compound & symmetry & functional & remark & room-temperature resistivity [μΩ cm] \\
\hline
TiVN & P3m1 & PBEsol & doubtful & 40.7 \\